DFT results

Calculations on CoSi2 [Fm-3m] (fluorite-type structure, in biaxial tension in (110), equal strains in the plane, free along its normal) with PBEsol (remark: not checked against measurements; in r2SCAN an instability sets in before the peak) yield an ideal biaxial strength (first peak of the true stress) of 18.5 GPa and an engineering biaxial strain at the peak stress of 12 %.
Calculations on an interstitial platinum atom ($\mathrm{Pt_{i}}$) in B-tantala (at the chemical-potential limit giving the lowest formation energy, Δμ(Pt) = 0 eV (elemental reference)) with r2SCAN with HSE06 band edges (remark: a lower state may be missing; not checked against measurements) yield a formation energy with Fermi level at valence band top (charge +3) of -4.51 eV, a formation energy with Fermi level at valence band top (charge +2) of -2.11 eV, a formation energy with Fermi level at valence band top (charge +1) of 1.07 eV and a formation energy with Fermi level at valence band top (charge 0) of 3.36 eV.
Calculations on the reaction MoOCl4 → MoOCl3* + Cl* at a full inhibitor layer of acetic acid (bound by AcOH → C2H3O2* + ½ H2; 7.4 per nm²) on bare W(110) (1.48 nm² cell) with optB88-vdW//r2SCAN+rVV10 (remark: not checked against measurements; the inhibitors move aside, over an unknown barrier) yield a reaction energy (from the separated reactants to the adsorbed products) of -0.92 eV.
With r2SCAN+rVV10, we obtain for interstitial Mg in α-SnO [P4/nmm] (remark: a lower state may be missing) a unpaired electrons (charge +2) of 0.0, a unpaired electrons (charge +1) of 1 and a local moment on the Mg atom (charge +1, in its PAW sphere) of 0.01 μB.
With ωB97M-V//r2SCAN+rVV10, we obtain for Ta(NMe2)5 adsorbed on Si(100)-(2×1), with one F on each dimer atom (coverage 0.85 per nm², reacted: split into TaC8H24N4F (with F from the surface, unbound) and C2H6N (on Si), 1 Ta-N bond opened) (remark: not checked against measurements; other products may be lower) a reactive adsorption energy from the gas (negative if exothermic) of -1.71 eV.
Calculations on gaseous GeMe2(CF3) (name: dimethyl(trifluoromethyl)germanium) with binary-encounter-Bethe (BEB) theory on Hartree-Fock orbitals with an ωB97M-V threshold (remark: not checked against measurements) yield a peak total electron-impact ionization cross section of 12.7 Å² and an electron energy at the peak of the ionization cross section of 86 eV.
Calculations on gaseous LuBr2 (name: lutetium dibromide) with binary-encounter-Bethe (BEB) theory on Hartree-Fock orbitals with an ωB97M-V threshold (remark: not checked against measurements; Hartree-Fock's electronic state may differ from DFT's) yield a total electron-impact ionization cross section at 50 eV of 12.0 Å², a total electron-impact ionization cross section at 70 eV of 12.2 Å², a total electron-impact ionization cross section at 100 eV of 11.5 Å², a total electron-impact ionization cross section at 200 eV of 8.87 Å², a total electron-impact ionization cross section at 500 eV of 5.33 Å² and a total electron-impact ionization cross section at 1000 eV of 3.37 Å².
With a mean-field microkinetic model on optB88-vdW//rev-vdW-DF2 (worse than guessing on published processes), we obtain for the NiSi film grown by thermal ALD from successive Ni(CO)$_{4}$, SiHCl$_{3}$ and H$_{2}$ exposures, in that order, on Ni/Si-terminated NiSi(111) (doses: 10 Pa for 2 s then 100 Pa for 10 s then 100 Pa for 10 s, with 5 s purges) (remark: this model missed its lab check; growth from the precursor alone may be false; the model has no sink for the precursor's carbon, so any that stays limits growth; unlimited, CVD-like growth from an endless supply of gas, off the film's composition, with solid C favoured) a net Ni growth per cycle (300 °C) of 0.95 atoms/nm², a net Si growth per cycle (300 °C) of 0.00 atoms/nm², a net Ni growth per cycle (400 °C) of 25 atoms/nm² and a net Si growth per cycle (400 °C) of 0.00 atoms/nm².